Simulation summary

Q: What does r2SCAN+rVV10 give for In2Sn2Se5 (C2/m)?
A: The electron mass (at 11° from [10−1]) is 0.23 m_e, the electron mass (along b) is 0.37 m_e and the electron mass (at 8° from [101]) is 0.61 m_e.